DFT results

At the r2SCAN level, Ir2Ca2Ge (#15) shows a reflectance (450 nm) of 43 %, a reflectance (550 nm) of 43 %, a reflectance (633 nm) of 40 % and a reflectance (650 nm) of 40 %.
At the r2SCAN level, V3Cr3C (Fd-3m) (remark: metallic, and in good metals electrons carry most of the heat) shows a bulk over shear modulus of 1.88, a longitudinal sound speed of 8.14 km/s, a transverse sound speed of 4.54 km/s, a mean sound speed of 5.06 km/s, a Debye temperature of 668 K and a minimum lattice thermal conductivity of 1.9 W/(m K).
At the r2SCAN+rVV10 level, C6H18I4N2Pb (#14) shows a shear modulus of 7.1 GPa, a Young's modulus of 18.3 GPa, a Poisson ratio of 0.29, a density of 3.30 g/cm³, a hydrostatic bulk modulus of 14.3 GPa and a universal anisotropy index of 0.71.
At the r2SCAN+U level, Cr2NiO6 (#2) shows a volume of 11.7 Å³ per atom.
At the r2SCAN+rVV10 level, Bi2Zr (#12) shows an electrons per atom (filled shells, Zr 4d) of 3.1, a band centre from the Fermi level (filled shells, Zr 4d) of -2.06 eV, an electrons per atom (filled shells, Bi 6s) of 1.8, a band centre from the Fermi level (filled shells, Bi 6s) of -11.15 eV, an electrons per atom (filled shells, Bi 6p) of 3.3 and a band centre from the Fermi level (filled shells, Bi 6p) of -2.97 eV.
At the HSE06 level, Sn2MnSr3O9 (#164) shows a calculated least direct gap of 2.92 eV and a calculated band gap with spin-orbit coupling of 2.57 eV.
At the r2SCAN+rVV10 level, C14H20Co3N22O10 (#2) shows a magnetisation of 0.14 T.
According to r2SCAN+rVV10, MgLa2S4 (#62) has a field gradient Vzz (Mg) of -0.88 ×10²¹ V/m², a field gradient's asymmetry (Mg) of 0.49, a quadrupole coupling size (Mg) of 4.22 MHz and a highest NQR line (Mg) of 1.21 MHz.
According to r2SCAN, IrMg3Y4 (#123) has a formation energy of -0.31 eV per atom.
According to r2SCAN, Al2Au2Sr (#139) has a quadrupole coupling size (Al) of 0.958 MHz and a highest NQR line (Al) of 0.288 MHz.
According to r2SCAN+rVV10, Y6SbAs3Se2 (C2/m) has a mean Bader charge (Y) of 1.77 e, a mean Bader charge (Sb) of -1.77 e, a mean Bader charge (As) of -1.94 e and a mean Bader charge (Se) of -1.52 e.
According to r2SCAN, the 99Ru Mössbauer spectrum of Ir2RuY4 (#166) has an isomer shift against Ru metal (Ru) of -0.24 mm/s, a quadrupole coupling (Ru) of 0.04 mm/s, a field gradient Vzz (Ru) of 0.57 ×10²¹ V/m² and a field gradient's asymmetry (Ru) of 0.00.
According to r2SCAN, Cr3N2 (#167) has a shear modulus of 116 GPa, a Young's modulus of 287 GPa, a Poisson ratio of 0.24, a density of 6.21 g/cm³, a hydrostatic bulk modulus of 181 GPa and a universal anisotropy index of 0.04.
According to r2SCAN, Sn2Ag2HfSc (#156) has a field gradient Vzz (Sc) of -2.76 ×10²¹ V/m², a field gradient's asymmetry (Sc) of 0.00, a quadrupole coupling size (Sc) of 14.7 MHz, a highest NQR line (Sc) of 3.15 MHz, a field gradient Vzz (Hf) of -15.4 ×10²¹ V/m² and a field gradient's asymmetry (Hf) of 0.00.
At the r2SCAN+U level, Ce2TeF4 (#166) shows a distance to the next valence band of its spin of 0.03 eV.
According to r2SCAN, Sc3Zn4In2 (C2/m) has a states at the Fermi level of 0.55 per eV per atom.
According to r2SCAN, potassium metavanadate (#57) has an electron effective mass of 5.20 electron masses.
According to r2SCAN+U+rVV10, RbTl2TiI6 (P1) has an other spins edge below the valence band top of 0.29 eV and an other spins edge above the conduction band bottom of 0.70 eV.
According to r2SCAN, WTmO4Br (#2) has an electron mass (at 25° from b) of 1.4 m_e, an electron mass (at 23° from the normal to the bc plane) of 1.8 m_e and an electron mass (at 16° from [011]) of 2.3 m_e.
At the r2SCAN+U level, VZrKF7 (#52) shows an electron mass (along b) of 5.9 m_e.
At the r2SCAN+U level, UFeBa2O6 (#225) shows a mean Bader charge (Ba) of 1.59 e, a mean Bader charge (Fe) of 1.94 e, a mean Bader charge (U) of 2.72 e and a mean Bader charge (O) of -1.30 e.
At the r2SCAN level, Tl2PbNpF8 (I-4m2) shows a site moments (Np) of 2.65 μB.
According to r2SCAN, Lu2EuF8 (#12) has an other spins edge below the valence band top of 5.74 eV and an other spins edge above the conduction band bottom of 0.17 eV.
According to r2SCAN, Cr2AsO6 (#136) has a mean spins with what they induce (Cr) of 2.5 μB.
According to r2SCAN+rVV10, InCaBaN (#63) has a quadrupole coupling size (Ca) of 3.79 MHz, a highest NQR line (Ca) of 0.751 MHz, a field gradient Vzz (In) of 21.5 ×10²¹ V/m², a field gradient's asymmetry (In) of 0.18, a quadrupole coupling size (In) of 401 MHz and a highest NQR line (In) of 66.6 MHz.
According to r2SCAN, InScMnTe3 (#62) has a mean spins with what they induce (Mn) of 4.82 μB.
According to r2SCAN+U, WO(PO4) (P212121) has a mean Bader charge (W) of 3.02 e, a mean Bader charge (P) of 3.93 e and a mean Bader charge (O) of -1.39 e.
According to r2SCAN + spin-orbit coupling, ThIn2BaCl8 (#47) has a valence spin splitting of 0.00 meV, a valence spin splitting coefficient α of 0.00 eV Å, a conduction spin splitting of 0.00 meV and a conduction spin splitting coefficient α of 0.00 eV Å.
At the r2SCAN+rVV10 level, K6CdBr8 (Fm-3m) shows a calculated band gap of 3.99 eV.
At the r2SCAN level, the 237Np Mössbauer spectrum of NpAc2O6 (#58) shows an isomer shift against NpAl2 (Np) of -62 mm/s.
At the r2SCAN level, KNF6 (#166) shows a mean Bader charge (K) of 0.93 e, a mean Bader charge (N) of 1.11 e and a mean Bader charge (F) of -0.34 e.
According to r2SCAN, IrTl3Na3O8 (#166) has a spin polarisation of current of -100 %.